First-principles data

compound; symmetry; system; method; density of states within about 0.4 eV of the Fermi level [states/eV per atom]
Mg2Zr3In3; C222; -; r²SCAN+SOC; 0.821
tetragonal barium strontium nickel silicide BaSr3Ni4Si4; I4mm, No. 107; under 3 GPa pressure; r2SCAN meta-GGA; 0.667